With DFT-r2SCAN, we obtain for an N vacancy with added Cl near the interface of SiO2 on the polar faces of GaN (1.3 Å into the GaN from interface 1, the Ga face, (0001), of GaN against SiO2) (remark: one site in one model; the defect moves or rebonds away from this site; includes a wider rearrangement of the stack; a lower state of another sort isn't counted; its rebonding leaves an atom further out short of a bond; not checked against measurements) an E_pass (vs. Cl2 molecules, EF at GaN midgap, exothermic if negative) of -1.11 eV and a defect passivation reaction energy from HCl evolving 1/2 H2, exothermic negative, EF at midgap of GaN of -0.14 eV.
Calculations on a Si dangling bond (backed by three O) with added Cl near the interface of SiO2 on Si0.75Ge0.25(001) strained to Si (at a depth of 3.6 Å in amorphous SiO2 from interface 2) with HISS (remark: one site in one model; the site was built around H, so may be tight; a lower structure may be missing; not checked against measurements) yield an E_pass (vs. Cl2 molecules, EF at Si0.75Ge0.25 midgap, exothermic if negative) of -3.74 eV and a defect passivation reaction energy from HCl evolving 1/2 H2, exothermic negative, EF at midgap of Si0.75Ge0.25 of -2.72 eV.
With DFT-r2SCAN, we obtain for a regular C-C bond with added Cl near the interface of SiO2 on the polar faces of 4H-SiC (model 4) (1.1 Å into the 4H-SiC from interface 1, the Si face, (0001), of 4H-SiC against SiO2) (remark: one site in one model; the passivant doesn't stay bonded at the defect; its depth differs with its charge; not checked against measurements) a ΔE_rxn of passivation by atom exchange with molecular Cl2 (< 0 if exothermic, mid-gap Fermi level in 4H-SiC) of 0.60 eV and a passivation energy ΔE_pass with HCl as precursor and 1/2 H2 as by-product (negative = exothermic), EF at midgap of 4H-SiC of 1.57 eV.
With DFT-r2SCAN, we obtain for a vacancy on an O site with Cl incorporated, near the interface of SiO2 on Si(001) (structure model 2) (0.8 Å deep in Si, measured from interface 1) (remark: one site in one model; not checked against measurements) a passivation energy relative to Cl2 molecules (negative if exothermic) with the Fermi level at Si midgap of -0.70 eV and a ΔE_pass (from HCl, 1/2 H2 released, EF at Si midgap, negative if exothermic) of 0.27 eV.